First-principles data

Compound, Space group, Case, Theory, Volume [Å³/atom]
ScSi₂Yb, Amm2, -0.75% (100) biaxial strain, MACE-MPA-0 (machine-learned potential), 20